Computed values

formula & system & theory & remark & result \\
\hline
the reaction HCOOH* → HCOO* + H* on Mo(110) precovered with 2.3 acac per nm² & 1.75 nm² cell, acac: acetylacetonate & r²SCAN+rVV10//rev-vdW-DF2 & the same calculation in rev-vdW-DF2 missed its lab check on clean surfaces' barriers; the layer has a lower arrangement that the search missed & activation energy (E_a) relative to the adsorbed reactant state 0.19 eV; activation energy of the reverse reaction from the separately adsorbed products 1.70 eV \\
elementary step CH3CH2I* → C2H5* + I* on CH2CHCH2-covered Ru(0001) with 2.9 preadsorbed CH2CHCH2 per nm² & 1.02 nm² cell & rev-vdW-DF2 & this method missed its lab check on clean surfaces' barriers; the program warned about an electronic state & activation energy (E_a) relative to the adsorbed reactant state 0.22 eV; activation energy of the reverse reaction from the separately adsorbed products 1.83 eV; ΔE_TS relative to the clean surface (gas-phase reference for both) 0.39 eV \\
splitting of chemisorbed CH3C(CH2)OH into adsorbed CH3C(CH)OH and a hydrogen adatom on Al-terminated NiAl(100) & - & optB88-vdW//rev-vdW-DF2 & the same calculation in rev-vdW-DF2 missed its lab check; further bonds break past the saddle & activation energy (E_a) relative to the adsorbed reactant state 1.48 eV; apparent activation energy relative to the gas-phase reactant -0.90 eV \\
elementary step CoH(PF3)4* → Co(PF3)4* + H* on the Si termination of CoSi2(111) at 5.4 nm⁻² Cl precoverage & 1.49 nm² cell & rev-vdW-DF2 & this method missed its lab check on clean surfaces' barriers; only an estimate, as no saddle converged & activation energy (E_a) relative to the adsorbed reactant state 0.74 eV; apparent activation energy relative to the gas-phase reactant -0.01 eV; ΔE_TS relative to the clean surface (gas-phase reference for both) -0.34 eV \\
detachment of the CCHCHCHCH ring from Ir(cyclo[CCHCHCHCH])(C2H4)2* on Ir(100), with the ring and Ir(C2H4)2 both remaining adsorbed & - & r²SCAN+rVV10//rev-vdW-DF2 & the same calculation in rev-vdW-DF2 missed its lab check; an adsorbate's ring lies on the surface, and has nearly left its metal & activation energy (E_a) relative to the adsorbed reactant state 0.49 eV \\
splitting of chemisorbed HCN into adsorbed CN and a hydrogen adatom on Al-terminated Ni2Al3(10-11) & - & rev-vdW-DF2 & this method missed its lab check & activation energy (E_a) relative to the adsorbed reactant state 1.40 eV; apparent activation energy relative to the gas-phase reactant -1.07 eV \\
Ta(CH3O)5(NH2)* dissociation to Ta(CH3O)5(NH)* + H* over ε-TaN(10-11) with N termination & - & rev-vdW-DF2 & this method missed its lab check & activation energy (E_a) relative to the adsorbed reactant state 1.22 eV \\
BH(a) → B(a) + H(a) dissociation step on the Rh(100) facet & - & rev-vdW-DF2 & this method missed its lab check; the saddle is mainly another motion than the bond's breaking & activation energy (E_a) relative to the adsorbed reactant state 0.00 eV \\